Calculated properties

r2SCAN meta-GGA gives AcBiTe [P21/m] (wavelength: 633, thickness: 10) a reflectance at 633 nm of 39 %, a plasmonic quality −ε1/ε2 at 633 nm of 0.00, a lightness L* of 58, a redness a* of 15, a yellowness b* of -2 and a chroma C* of 15.
r2SCAN+D4 predicts that CdI2-type ZrTe₂ has a reflectance at 633 nm of 49 % and a share of sunlight that a flat surface absorbs of 58 %.
r2SCAN meta-GGA gives RbIrO₃ [Cmcm] (wavelength: 633, thickness: 10) a reflectance at 633 nm of 15 %, a plasmonic quality −ε1/ε2 at 633 nm of 0.00, a lightness L* of 55, a redness a* of -9, a yellowness b* of -8 and a chroma C* of 12.